| Formula | Symmetry | Case | Theory | Remark | Result |
|---|---|---|---|---|---|
| NiSi | Pnma | MnP-type structure, axes b < a < c, in uniaxial strain normal to (001), lateral lattice held | RPBE | not well converged with the k-mesh, so an early peak may not be real; past the first instability in r2SCAN | true tensile stress (at 30% tensile strain) 25.0 GPa; true tensile stress (at 31.8% tensile strain) 25.4 GPa; true tensile stress (at 33% tensile strain) 25.4 GPa; true tensile stress (at 33.8% tensile strain) 24.9 GPa; true tensile stress (at 34.5% tensile strain) 23.4 GPa; true tensile stress (at 36% tensile strain) 10.4 GPa |
| NaCl | #225 | tensile axis ∥ [100], all other σij = 0 | RPBE | past the first instability in r2SCAN | true tensile stress (at 14.4% tensile strain) 1.62 GPa; true tensile stress (at 15% tensile strain) 1.61 GPa; true tensile stress (at 17.5% tensile strain) 1.58 GPa |
| Rh | #225 | pulled along [111] under a steady isostatic pressure of 4 GPa, otherwise free to deform, stress and strain zeroed after pressurization | DFT-r2SCAN | run without spin, though a magnetic state lies lower at the highest stress; past the first instability in r2SCAN | true tensile stress (at 10% tensile strain) 34.4 GPa; true tensile stress (at 12.5% tensile strain) 38.3 GPa; true tensile stress (at 15% tensile strain) 40.8 GPa; true tensile stress (at 17.5% tensile strain) 42.4 GPa; true tensile stress (at 20% tensile strain) 43.1 GPa; true tensile stress (at 22.5% tensile strain) 43.2 GPa |
| NbC | Fm-3m | in tension along [100], other stresses relaxed | DFT-r2SCAN | - | true tensile stress (at 1% tensile strain) 6.06 GPa; true tensile stress (at 2.5% tensile strain) 13.9 GPa; true tensile stress (at 5% tensile strain) 23.8 GPa |
| Ru | #194 | ordered alloy with gallium at a site fraction x = 1/16 on the ruthenium sublattice, Ru₁₅Ga (P-6m2), uncharged cell, stretched in the [0001] direction with all other strains free to relax | DFT-PBEsol | - | true tensile stress (at 15% tensile strain) 34.1 GPa; true tensile stress (at 17.5% tensile strain) 32.5 GPa |
| InP | #216 | ordered alloy with antimony at a site fraction x = 1/8 on the phosphorus sublattice, In₈P₇Sb (F-43m), uncharged cell, stretched in the [111] direction with all other strains free to relax | DFT-r2SCAN | - | true tensile stress (at 15% tensile strain) 11.2 GPa; true tensile stress (at 17.5% tensile strain) 11.0 GPa; true tensile stress (at 20% tensile strain) 7.44 GPa |
| Fe | #229 | tensile axis ∥ [110], all other σij = 0 | DFT-PBEsol | functionals differ widely for this metal; past the first instability in PBEsol | true tensile stress (at 30% tensile strain) 38.0 GPa; true tensile stress (at 32.5% tensile strain) 38.3 GPa; true tensile stress (at 35% tensile strain) 38.2 GPa; true tensile stress (at 37.5% tensile strain) 37.7 GPa; true tensile stress (at 40% tensile strain) 37.0 GPa |
| Cu | #225 | ordered alloy with phosphorus at a site fraction x = 1/16 on the copper sublattice, Cu₁₅P, no net charge, symmetry Im-3m, stretched along [110], other stresses zero | DFT-PBEsol | - | true tensile stress (at 8.8% tensile strain) 4.48 GPa; true tensile stress (at 10% tensile strain) 4.08 GPa |
| Ga₂O₃ | #12 | monoclinic β-Ga₂O₃ type, a > c > b, β = 104°, strained along the (010) normal with no transverse strain | DFT-PBEsol | past the first instability in r2SCAN | true tensile stress (at 9% tensile strain) 22.7 GPa; true tensile stress (at 12% tensile strain) 27.2 GPa; true tensile stress (at 15% tensile strain) 30.3 GPa; true tensile stress (at 18% tensile strain) 32.0 GPa; true tensile stress (at 21% tensile strain) 32.2 GPa; true tensile stress (at 22.5% tensile strain) 31.8 GPa |
| TiAl | #123 | L1₀, uniaxial tension along [101], other stresses relaxed | DFT-PBEsol | - | true tensile stress (at 13.6% tensile strain) 13.0 GPa; true tensile stress (at 15% tensile strain) 12.9 GPa; true tensile stress (at 17.5% tensile strain) 10.9 GPa |
| Al₃Sc | #221 | L12 structure, hydrostatic tension of 2 GPa held constant, [100] uniaxial tension, other stresses relaxed, stress and strain zeroed at the hydrostatic state | DFT-r2SCAN | - | true tensile stress (at 1% tensile strain) 1.80 GPa; true tensile stress (at 2.5% tensile strain) 4.33 GPa; true tensile stress (at 5% tensile strain) 7.98 GPa; true tensile stress (at 7.5% tensile strain) 10.9 GPa; true tensile stress (at 10% tensile strain) 12.8 GPa |
| SiC | #216 | one-dimensional strain normal to (110), laterally clamped | DFT-r2SCAN | - | true tensile stress (at 1.2% tensile strain) 6.21 GPa; true tensile stress (at 3% tensile strain) 14.7 GPa; true tensile stress (at 6% tensile strain) 26.9 GPa; true tensile stress (at 9% tensile strain) 36.7 GPa; true tensile stress (at 12% tensile strain) 44.3 GPa; true tensile stress (at 15% tensile strain) 50.0 GPa |